Simulation summary

CsRbK4O2Cl2 (space group P4/m); PBEsol (remark: doubtful: the cell and its end members may not have kept one structure); energy of mixing ΔE_mix (reference states: RbK2OCl and CsK2OCl, both in space group P4/mbm) 2.713 meV atom⁻¹